Computed values

At the GGA-PBEsol level, Al3Cu2La3 in P2_1/m, #11 shows a mean density of states in a window of roughly ±0.4 eV centred on E_F of 0.751 states/eV per atom. At the r2SCAN+SOC level, Ti substituting for Nb (7-fold site) in Nb3B4 in C2/m (1 in 15) shows a mean density of states in a window of roughly ±0.4 eV centred on E_F of 0.278 states/eV per atom. At the BLYP level, a neutral Nb vacancy in NbCrN in P4/nmm (24-atom cell) shows a mean density of states in a window of roughly ±0.4 eV centred on E_F of 0.460 states/eV per atom. According to WC, Sr substituting for Y in YB2C2 in I4/mcm (1 in 8) has a mean density of states in a window of roughly ±0.4 eV centred on E_F of 0.166 states/eV per atom. At the optPBE-vdW level, Hg substituting for Au in Ba2Pd4AuGe3 in P-4m2 (1 in 4) shows a mean density of states in a window of roughly ±0.4 eV centred on E_F of 0.524 states/eV per atom. According to r2SCAN+SOC, CoBaSi2 in Pmmn, #59 has a mean density of states in a window of roughly ±0.4 eV centred on E_F of 0.504 states/eV per atom. At the HSE06 level, Na substituting for Pt in VPt3 in Pm-3m (1 in 24) shows a mean density of states in a window of roughly ±0.4 eV centred on E_F of 0.450 states/eV per atom, a spin polarisation in the vicinity of the Fermi level of 22.04 %, a net spin magnetization integrated over the cell of 12.31 Bohr magnetons and a maximum local spin moment of 1.923 Bohr magnetons. According to GGA-PBEsol, a neutral strontium vacancy in AgSrGe3 in I4mm, #107 (25-atom host supercell) has a mean density of states in a window of roughly ±0.4 eV centred on E_F of 0.320 states/eV per atom.